DFT results

The band of the antisymmetric deformation of CH3 bonded to Si (4 modes per cell) at the reacting site after the step O-H* + SiMe3(OMe) → O-SiMe2(OMe)* + CH4 on amorphous SiO2 with 4.1 OH per nm² (1.5 nm² cell) was studied in PBEsol (remark: such values missed their lab check in r2SCAN+rVV10; one small patch, and a learned potential made the glass; the product may have lower forms), where its intensity-weighted harmonic frequency ΣI_iω_i/ΣI_i equals 1382 cm⁻¹.